Calculated properties

compound	space group	method	result
CaSnSe2	R-3m	r²SCAN	formation energy from the elements -1.32 eV/atom
tetragonal CdI₂O₆	I4̄	r2SCAN+rVV10	total magnetic moment per atom 0.00 μB/atom
tetragonal HgK₂Cl₂F₂	I4/mmm	HSE	computed bandgap 3.58 eV
rhombohedral RhAg₃Cl₆	R3̄	r²SCAN	mass per unit volume 4.62 g cm⁻³; formation energy ΔEcp relative to the most competing phases 17 meV atom⁻¹; cohesive energy 2.90 eV/atom
δ-AlO₂H	Pmn2₁	r²SCAN	computed bandgap 6.87 eV
hexagonal CuCoLa	P6̄m2	GGA-PBE	maximum local moment m_max 0.88 Bohr magnetons; magnetic polarization J 0.00 T; absolute value of the spin polarization at EF 0.0 %; energy of the lowest non-ferromagnetic order relative to the ferromagnetic state -1 meV per magnetic atom
orthorhombic Os₂LaB₂	Fddd	r²SCAN	mass per unit volume 11.68 g cm⁻³; formation energy ΔEcp relative to the most competing phases -68 meV atom⁻¹; cohesive energy 7.03 eV/atom; D(EF) 0.31 per eV per atom
Ni4As5	P-6m2	r²SCAN	mass per unit volume 7.34 g cm⁻³; cohesive energy 3.90 eV/atom; D(EF) 0.48 per eV per atom